We ran GGA-PBE on neutral antisite Ga on the Al sublattice (site 3 of 3) in GaAl5As6 (C2/m, #12) (36-atom cell) and found that its average nearest-neighbor outward relaxation at the defect site is 0.031 angstrom and its maximum displacement of a host atom from its unrelaxed position is 0.052 angstrom. We ran GGA-PBE on Ni2GeSi (P2_1/m, #11) and found that its average volume per atom is 13 Å3/atom. We ran PET-MAD-S 1.6 (machine-learned potential) on substitutional In in 2H-gold (1 in 36) and found that its ΔE_sub is -0.5 eV. We ran SevenNet-l3i5 (machine-learned potential) on PtNiSi (F-43m) and found that its bulk modulus K is 164 GPa. We ran optB88-vdW on neutral antisite Sb on the In sublattice in InBNSb (R3m, #160) (28-atom cell) and found that its density of electronic states g(E) within roughly 0.4 eV on either side of the Fermi level is 0.170 states/eV per atom. We ran GGA-PBEsol on face-centered cubic rhodium metal and found that its density of electronic states g(E) within roughly 0.2 eV on either side of the Fermi level is 1.263 states/eV per atom and its average electron speed at the Fermi level is 6.238 10⁵ m/s. When the (100) surface of D022 TiAl3 (I4/mmm) (5.7 Å film) is calculated with r²SCAN, the E_vac − E_F is 4.4 eV. We ran PET-MAD-S 1.6 (machine-learned potential) on HfSnS4 (Imma) (remark: without LO-TO splitting) and found that its highest phonon wavenumber at q = 0 (without LO–TO splitting) is 334 1/cm.